compound; symmetry; system; method; remark; cell volume per atom [Å3/atom]
Cu2CdSiS2Te2; C2; -1% uniaxial strain along [001]; LDA; -; 22.2
NbMoNi4Si6; Pm, no. 6; -; PBEsol; doubtful: it relaxed to a cell whose proportions differ from the given one's by over 8%; 13.7
TiRhPt; P6_3/mmc, no. 194; -; HSE06; -; 14.6
InGaS2; I4/mcm, no. 140; -; PET-OMat-S (machine-learned potential); -; 24.1